* Al₂Rh₂FeMnTi₂ (space group P-4m2), neutral missing Rh atom (V(Rh)) (site 1 of 2), 32-atom cell, from the pure elements: r²SCAN (remark: doubtful) ΔEf 3.29 eV
* InSc₇N₈ (space group Pmmm), neutral missing N atom (V(N)) (site 5 of 5), 32-atom cell, from the pure elements: HSE (remark: doubtful: it includes the strain energy of another functional's geometry) ΔEf 2.58 eV
* Hf2Zr5NbN8 (space group P2/m), neutral N vacancy (next to 2 Hf and 4 Zr), 32-atom cell, from the pure elements: r²SCAN (remark: doubtful) ΔEf 3.64 eV
* Al₃PdRh₂Hf₃ (space group P31m), neutral Al-on-Rh antisite (Al(Rh)), 27-atom cell, from the pure elements: HSE (remark: doubtful: it includes the strain energy of another functional's geometry) ΔEf 1.74 eV
* Rh₂Sb (space group Pnma), neutral missing Sb atom (V(Sb)), 24-atom cell, Rh-rich: PET-MAD-S 1.6 (machine-learned potential) ΔEf 2.36 eV
* LaFe4Al8 (space group I4/mmm), neutral O interstitial, 26-atom cell, from the pure elements: HSE (remark: doubtful: it includes the strain energy of another functional's geometry) ΔEf -2.53 eV
* Pt₇ScCa₂P₃ (space group I-4m2), neutral Ne interstitial (Neᵢ), 26-atom cell, from the pure elements: BEEF-vdW (remark: doubtful: it includes the strain energy of another functional's geometry) ΔEf 3.07 eV
* Ga2AlN3 (space group Pm), neutral Ga vacancy (site 4 of 4), 48-atom cell, from the pure elements: PET-OMat-S (machine-learned potential) ΔEf 7.23 eV